First-principles data

CaPS3, S_P[0] in a sheet, cell size N_atoms = 40
functional: HISS
remark: doubtful
CBM depth below vacuum: 4.23 eV

RbAgH2Br4(010) slab (I222), 12.1 Å thick film
functional: r2SCAN+D3(BJ)-ATM
CBM depth below vacuum: 2.49 eV

In4AlAsSb4(100) slab (Imm2), 9.0 Å thick film
functional: PBEsol
CBM depth below vacuum: 3.99 eV

SrInAlTe4, (100) film, about 12 Å thick (on the ordered crystal's own axes)
functional: v2-sregTM
CBM depth below vacuum: 4.25 eV

Pt3PdSe8, free-standing 2D crystal
functional: PBEsol
CBM depth below vacuum: 4.70 eV

Rb2NiH4, (100) film, about 9 Å thick (on the ordered crystal's own axes)
functional: PBEsol
CBM depth below vacuum: 2.05 eV

AgHgSI(010) slab (P212121), 7.6 Å thick film
functional: HSE06
CBM depth below vacuum: 3.64 eV

Hf2ZrS2Se4, free-standing 2D crystal
functional: HISS
CBM depth below vacuum: 4.88 eV